First-principles data

Calculations on PbS2 (#140) with r2SCAN yield a hole effective mass in the heaviest direction of 0.25 m_e, a VB1–VB2 splitting at the VBM of 0.42 eV, a minimum energy separation to the next conduction band for states near the CBM of 1.44 eV, a closest approach in energy of the top valence band to the next lower band around the VBM of 0.33 eV, a magnitude of the exchange splitting of the conduction band edge of 0.00 eV and a depth of the highest opposite-spin valence state below the valence band maximum of 0.00 eV.
Calculations on NaZn3ScO5 (P3m1) with a calculation of effective masses (r2SCAN on HSE06's structure, without spin-orbit coupling) (remark: or more) yield a hole effective mass in the heaviest direction of 50 m_e.
Calculations on Na2Pb2O3 (#12) with r2SCAN yield a hole effective mass in the heaviest direction of 4.35 m_e, a VB1–VB2 splitting at the VBM of 0.32 eV, a minimum energy separation to the next conduction band for states near the CBM of 0.47 eV, a closest approach in energy of the top valence band to the next lower band around the VBM of 0.04 eV, a magnitude of the exchange splitting of the conduction band edge of 0.00 eV and a depth of the highest opposite-spin valence state below the valence band maximum of 0.00 eV.
With r2SCAN+rVV10, we obtain for Te3Cl2 (#14) a hole effective mass in the heaviest direction of 1.89 m_e, a VB1–VB2 splitting at the VBM of 0.23 eV, a minimum energy separation to the next conduction band for states near the CBM of 0.05 eV, a closest approach in energy of the top valence band to the next lower band around the VBM of 0.00 eV, a magnitude of the exchange splitting of the conduction band edge of 0.00 eV and a depth of the highest opposite-spin valence state below the valence band maximum of 0.00 eV.
With r2SCAN, we obtain for beta-Zr2N2S a hole effective mass in the heaviest direction of 0.57 m_e, a VB1–VB2 splitting at the VBM of 0.86 eV, a minimum energy separation to the next conduction band for states near the CBM of 0.38 eV, a closest approach in energy of the top valence band to the next lower band around the VBM of 0.70 eV, a magnitude of the exchange splitting of the conduction band edge of 0.00 eV and a depth of the highest opposite-spin valence state below the valence band maximum of 0.00 eV.
Calculations on Cu3In3Te4I4 (#81) with r2SCAN+rVV10 yield a hole effective mass in the heaviest direction of 2.33 m_e, a VB1–VB2 splitting at the VBM of 0.00 eV, a minimum energy separation to the next conduction band for states near the CBM of 0.40 eV and a closest approach in energy of the top valence band to the next lower band around the VBM of 0.00 eV.
Calculations on AgHg2AsBr2 (#122) with r2SCAN+rVV10 yield a hole effective mass in the heaviest direction of 1.30 m_e, a VB1–VB2 splitting at the VBM of 0.66 eV, a minimum energy separation to the next conduction band for states near the CBM of 2.78 eV, a closest approach in energy of the top valence band to the next lower band around the VBM of 0.56 eV, a magnitude of the exchange splitting of the conduction band edge of 0.00 eV and a depth of the highest opposite-spin valence state below the valence band maximum of 0.00 eV.
Calculations on BaTiS3 (#186) with r2SCAN+rVV10 yield a hole effective mass in the heaviest direction of 1.20 m_e, a VB1–VB2 splitting at the VBM of 0.28 eV, a minimum energy separation to the next conduction band for states near the CBM of 1.13 eV and a minimum direct VB1–VB2 splitting near the VBM of 0.19 eV.
With r2SCAN, we obtain for CaSb2O6 (#193) a hole effective mass in the heaviest direction of 5.29 m_e, a VB1–VB2 splitting at the VBM of 0.31 eV, a minimum energy separation to the next conduction band for states near the CBM of 0.86 eV, a closest approach in energy of the top valence band to the next lower band around the VBM of 0.13 eV, a magnitude of the exchange splitting of the conduction band edge of 0.00 eV and a depth of the highest opposite-spin valence state below the valence band maximum of 0.00 eV.
With r2SCAN+rVV10, we obtain for gamma-CuI (F-43m) a hole effective mass in the heaviest direction of 0.79 m_e, a VB1–VB2 splitting at the VBM of 0.00 eV, a minimum energy separation to the next conduction band for states near the CBM of 3.34 eV, a closest approach in energy of the top valence band to the next lower band around the VBM of 0.00 eV and a mean effective mass m* of the heavier charge carrier of 0.79 m_e. Experimentally, CuI (F-43m) has a hole mass of 1.4 m_e (γ).
With r2SCAN, we obtain for Tl3VO4 (#173) a hole effective mass in the heaviest direction of 2.70 m_e, a VB1–VB2 splitting at the VBM of 0.21 eV, a minimum energy separation to the next conduction band for states near the CBM of 0.11 eV and a closest approach in energy of the top valence band to the next lower band around the VBM of 0.00 eV.
With r2SCAN, we obtain for Ge2SiSe4 (#7) (remark: or more) a hole effective mass in the heaviest direction of 50 m_e.
Calculations on brizziite (NaSbO3) with r2SCAN yield a hole effective mass in the heaviest direction of 11.87 m_e, a VB1–VB2 splitting at the VBM of 0.14 eV, a minimum energy separation to the next conduction band for states near the CBM of 3.19 eV and a closest approach in energy of the top valence band to the next lower band around the VBM of 0.00 eV.
With r2SCAN, we obtain for CrAsO4 (#65) a hole effective mass in the heaviest direction of 3.22 m_e, a VB1–VB2 splitting at the VBM of 0.71 eV, a minimum energy separation to the next conduction band for states near the CBM of 1.33 eV and a closest approach in energy of the top valence band to the next lower band around the VBM of 0.53 eV.
With r2SCAN, we obtain for BiCl3 (#63) a hole effective mass in the heaviest direction of 2.90 m_e, a VB1–VB2 splitting at the VBM of 0.07 eV, a minimum energy separation to the next conduction band for states near the CBM of 0.91 eV, a closest approach in energy of the top valence band to the next lower band around the VBM of 0.00 eV and a r2SCAN limited electron DOS effective mass of 0.66 m_e.
Calculations on InSeBr (#160) with r2SCAN+rVV10 yield a hole effective mass in the heaviest direction of 36.84 m_e, a VB1–VB2 splitting at the VBM of 0.00 eV, a minimum energy separation to the next conduction band for states near the CBM of 2.89 eV, a closest approach in energy of the top valence band to the next lower band around the VBM of 0.00 eV and an average in-plane electron effective mass of 0.41 m_e.
Calculations on CaIn2Te4 (#66) with r2SCAN+rVV10 yield a hole effective mass in the heaviest direction of 0.87 m_e, a VB1–VB2 splitting at the VBM of 0.08 eV, a minimum energy separation to the next conduction band for states near the CBM of 0.62 eV and a closest approach in energy of the top valence band to the next lower band around the VBM of 0.00 eV.
Calculations on Cs2TlSbI6 (#148) with r2SCAN+rVV10 yield a hole effective mass in the heaviest direction of 0.26 m_e, a VB1–VB2 splitting at the VBM of 1.31 eV, a minimum energy separation to the next conduction band for states near the CBM of 0.00 eV, a closest approach in energy of the top valence band to the next lower band around the VBM of 1.20 eV and a mean effective mass m* of the heavier charge carrier of 0.37 m_e.
With r2SCAN+rVV10, we obtain for SrBi2O4 (#12) a hole effective mass in the heaviest direction of 23.81 m_e, a VB1–VB2 splitting at the VBM of 0.39 eV, a minimum energy separation to the next conduction band for states near the CBM of 0.24 eV and a closest approach in energy of the top valence band to the next lower band around the VBM of 0.16 eV.
Calculations on AgGaTe2 (#122) with r2SCAN+rVV10 yield a hole effective mass in the heaviest direction of 0.52 m_e, a VB1–VB2 splitting at the VBM of 0.18 eV, a minimum energy separation to the next conduction band for states near the CBM of 1.27 eV, a closest approach in energy of the top valence band to the next lower band around the VBM of 0.11 eV, a magnitude of the exchange splitting of the conduction band edge of 0.00 eV and a depth of the highest opposite-spin valence state below the valence band maximum of 0.00 eV.
With r2SCAN+rVV10, we obtain for Mg2PbBi2 (#164) a hole effective mass in the heaviest direction of 0.76 m_e, a VB1–VB2 splitting at the VBM of 0.27 eV, a minimum energy separation to the next conduction band for states near the CBM of 0.81 eV, a closest approach in energy of the top valence band to the next lower band around the VBM of 0.11 eV, a mean effective mass m* of the heavier charge carrier of 0.33 m_e and a contrast in directionality between electrons and holes of 3.4.
Calculations on AgCrTe2 (#160) with r2SCAN+rVV10 yield a hole effective mass in the heaviest direction of 0.92 m_e, a VB1–VB2 splitting at the VBM of 0.00 eV, a minimum energy separation to the next conduction band for states near the CBM of 0.44 eV and a closest approach in energy of the top valence band to the next lower band around the VBM of 0.00 eV.
With r2SCAN, we obtain for BaGaSbO (#31) (remark: or more) a hole effective mass in the heaviest direction of 50 m_e.
Calculations on Ge2P2Se6 (#148) with r2SCAN+rVV10 yield a hole effective mass in the heaviest direction of 1.00 m_e, a VB1–VB2 splitting at the VBM of 0.50 eV, a minimum energy separation to the next conduction band for states near the CBM of 0.97 eV, a closest approach in energy of the top valence band to the next lower band around the VBM of 0.33 eV, a magnitude of the exchange splitting of the conduction band edge of 0.00 eV and a depth of the highest opposite-spin valence state below the valence band maximum of 0.00 eV.
With r2SCAN, we obtain for Ca2CdP2 (#36) a hole effective mass in the heaviest direction of 1.55 m_e, a VB1–VB2 splitting at the VBM of 0.15 eV, a minimum energy separation to the next conduction band for states near the CBM of 0.00 eV, a closest approach in energy of the top valence band to the next lower band around the VBM of 0.09 eV and a mean effective mass m* of the heavier charge carrier of 0.51 m_e.
With r2SCAN, we obtain for zinc blende CdS a hole effective mass in the heaviest direction of 0.88 m_e, a VB1–VB2 splitting at the VBM of 0.00 eV, a minimum vertical separation between the two lowest conduction bands near the CBM of 5.00 eV and a closest approach in energy of the top valence band to the next lower band around the VBM of 0.00 eV. As measured, CdS (wurtzite, zincblende) has a hole mass of 0.8 m_e (300 K).
With r2SCAN, we obtain for Sr5Mg6Hg4P10 (#12) a hole effective mass in the heaviest direction of 0.98 m_e, a VB1–VB2 splitting at the VBM of 0.03 eV, a minimum energy separation to the next conduction band for states near the CBM of 0.00 eV and a mean effective mass m* of the heavier charge carrier of 0.46 m_e.
With r2SCAN+rVV10, we obtain for Th2RuPdBi2 (#115) a hole effective mass in the heaviest direction of 0.72 m_e, a VB1–VB2 splitting at the VBM of 0.42 eV, a minimum energy separation to the next conduction band for states near the CBM of 0.30 eV, a closest approach in energy of the top valence band to the next lower band around the VBM of 0.35 eV and a mean effective mass m* of the heavier charge carrier of 0.63 m_e.
Calculations on Ca2SnO4 (#55) with r2SCAN yield a hole effective mass in the heaviest direction of 4.145 m_e and a VB1–VB2 splitting at the VBM of 0.05 eV.
Calculations on Ga2TeS2 (I41md) with r2SCAN+rVV10 yield a hole effective mass in the heaviest direction of 2.72 m_e, a VB1–VB2 splitting at the VBM of 0.61 eV, a minimum energy separation to the next conduction band for states near the CBM of 0.81 eV and a closest approach in energy of the top valence band to the next lower band around the VBM of 0.00 eV.
With r2SCAN+rVV10, we obtain for AlCrTe2 (#122) a hole effective mass in the heaviest direction of 4.23 m_e, a VB1–VB2 splitting at the VBM of 0.31 eV, a minimum energy separation to the next conduction band for states near the CBM of 0.22 eV and a closest approach in energy of the top valence band to the next lower band around the VBM of 0.00 eV.
With PBEsol, we obtain for KMg2Zn2P3 (#166) a hole effective mass in the heaviest direction of 4.01 m_e, a hole density-of-states effective mass of 1.15 m_e, a VB1–VB2 splitting at the VBM of 0.00 eV, a closest approach in energy of the top valence band to the next lower band around the VBM of 0.00 eV and an n-type Fermi surface complexity factor N_v*K* of 2.8.